At the GGA-PBEsol level, monoclinic In₃Al₂P₄As(1 0 0) surface (space group No. 5) (13.6 Å film) shows an ionization potential of 4.6 eV.